Computed values

| formula | system | method | remark | result |
|---|---|---|---|---|
| amorphous In-Zn-O with In:Zn = 1:5 | O atom (bonded to 4 Zn; 3.70 Å from the defect) at interstitial H (charge +1; as a hydroxyl; nearest metals Zn at 2.4 Å, Zn at 2.4 Å, Zn at 2.5 Å, In at 2.7 Å and Zn at 2.7 Å) | r²SCAN | such values missed their lab check; a learned potential made the glass | quadrupole coupling C_Q of ¹⁷O 1.12 MHz; field-gradient asymmetry η 0.57 |
| pristine (001) facet of monoclinic-phase ZrO₂ | etch step CH3F(g) → CH3 (on 1 O) + F (on 2 Zr) (CH3F breaking its C-F bond), 1.07 nm² cell | HSE06-D3(BJ)//r2SCAN+rVV10 | not checked against measurements; the surface is metastable, as it has a lower form | activation barrier (from the adsorbed state) 1.47 eV; transition-state energy (relative to the separated reactants) 0.71 eV; reverse barrier 3.39 eV |
| HCOOH(a) → HCOO(a) + H(a) on Ru(10-15) precovered with 1.2 2,4-dimethylpentadienyl/nm² | 1.69 nm² cell, dmpd: 2,4-dimethylpentadienyl | r2SCAN+rVV10//rev-vdW-DF2 | not checked against measurements | reaction energy (each species adsorbed separately) -1.32 eV |
| antiparallel bilayer of H-WTe2 on PtS2 in AbC BaB stacking | sites lettered from the bottom, anions in capitals, strained to a common lattice | LDA | not checked against measurements | energy relative to AbC AcA stacking 36.19 meV per unit cell; interlayer spacing between the facing atomic planes 3.049 Å; electrostatic potential step (vacuum above minus below) 292.4 mV; interlayer shear mode of rigid layers 16.5 cm-1; interlayer breathing mode of rigid layers 27.0 cm-1 |